Simulation summary

Formula & Method & Remark & Result \\
\hline
the reaction cyclo[C(CH)CHCHCHCH]* → cyclo[C(C)CHCHCHCH]* + H* on Rh(111) & rev-vdW-DF2 & not checked against measurements & surface reaction energy ΔE, each adsorbate in its own cell -0.03 eV \\
single Mo adatom on the Cu(111) surface whose outermost layer is one-quarter Sn & transition-state theory on r²SCAN+rVV10 & not checked against measurements; functionals disagree on its spin; the added element's arrangement is assumed & single-path hopping rate in the most favorable direction at 25 °C 6.8e+06 s⁻¹; single-path hopping rate in the most favorable direction at 100 °C 8.2e+07 s⁻¹; single-path hopping rate in the most favorable direction at 250 °C 1.4e+09 s⁻¹; single-path hopping rate in the most favorable direction at 400 °C 6.7e+09 s⁻¹ \\